[r2SCAN] LuPd2Si in No. 62, (1 0 0) face, 10.7 Å film: average distance from each atom to its closest neighbor = 2.542 Å, height difference between the highest and lowest nuclei in the film = 9.387 Å, shortest interatomic distance d_min = 2.398 Å
[r2SCAN] MnFe2Pt8 in C2/m, (100) surface, 13.3 Å film: average distance from each atom to its closest neighbor = 2.617 Å, height difference between the highest and lowest nuclei in the film = 12.18 Å, shortest interatomic distance d_min = 2.475 Å